Crystal  Space group  System  Theory  Remark  Result
Sr₂Ca₂Au  #12  Ba-for-Sr substitution, 1/12 substitution  DFT (PBEsol)  doubtful: the cells may differ in a second way, such as a distortion that only some of them made, so their differences needn't come from the stated change  near-Fermi-level density of states (DOS, window half-width ≈ 0.4 eV) 1.069 states/eV per atom
HfCu₄Zn₄  #139  -  MS0  -  near-Fermi-level density of states (DOS, window half-width ≈ 0.4 eV) 0.322 states/eV per atom
Sc₃HfAl₈  #8  -  MS-PBEl  -  near-Fermi-level density of states (DOS, window half-width ≈ 0.4 eV) 0.457 states/eV per atom
CaPd₁₂Sn₃  #123  Ga-for-Sn substitution (site 2 of 2), 1/6 substitution  HSE12  -  near-Fermi-level density of states (DOS, window half-width ≈ 0.4 eV) 0.268 states/eV per atom
TaNb₂Mo₄W₄  #12  -  DFT (r2SCAN)  -  near-Fermi-level density of states (DOS, window half-width ≈ 0.4 eV) 0.434 states/eV per atom; E_mix (ref. TaNb₂W₈ and TaNb₂Mo₈, both C2/m) -10.36 meV/atom
Y₄SbBi₃  #13  -  DFT (r2SCAN)  doubtful  near-Fermi-level density of states (DOS, window half-width ≈ 0.4 eV) 0.110 states/eV per atom
B2 iron monosilicide  -  Ir-for-Si substitution, 1/16 substitution  DFT (LDA)  -  near-Fermi-level density of states (DOS, window half-width ≈ 0.4 eV) 0.627 states/eV per atom
GaAl5N3As3  P1  neutral Al vacancy (next to 5 As), 24-atom cell  DFT (r2SCAN)  -  near-Fermi-level density of states (DOS, window half-width ≈ 0.4 eV) 0.192 states/eV per atom
AgNiTe₂  #166  neutral interstitial O atom, supercell of 28 atoms  hybrid DFT (HSE06)  -  near-Fermi-level density of states (DOS, window half-width ≈ 0.4 eV) 0.426 states/eV per atom
Sr₂Pd₄InGa  #15  -  DFT (PBEsol)  -  near-Fermi-level density of states (DOS, window half-width ≈ 0.4 eV) 0.373 states/eV per atom; E_mix (ref. SrPd₂In and SrPd₂Ga, both Pmmn) 1.425 meV/atom
Sr₂Au₂Bi  #127  -  optB88-vdW  -  near-Fermi-level density of states (DOS, window half-width ≈ 0.4 eV) 0.523 states/eV per atom
Yb₂AgAuIn₄  #38  -  r2SCAN+SOC  -  near-Fermi-level density of states (DOS, window half-width ≈ 0.4 eV) 2.628 states/eV per atom; E_mix (ref. YbAuIn₂ and YbAgIn₂, both Cmcm) 4.116 meV/atom